TiV2Mo (Immm, no. 71), on the lattice of TiV2Cr by r2SCAN → average nearest-neighbor distance 2.530 Å, avg. NN distance at the Mo site (8 neighbors) 2.561 Å